Calculations on a (010)-oriented Sc3BiS6 surface [P21/m, monoclinic] (5.6 Å slab) with HSE06 hybrid DFT yield a mean distance to the nearest neighbour of 2.454 Å, a distance between the film's outermost nuclei of 6.920 Å and a shortest distance between two atoms of 2.368 Å.

Calculations on a (10-10)-oriented Be3ZnCd2Se3Te3 surface [P31m, trigonal] (18.3 Å slab) with DFT (PBEsol) yield a mean distance to the nearest neighbour of 2.345 Å, a distance between the film's outermost nuclei of 16.56 Å and a shortest distance between two atoms of 2.137 Å.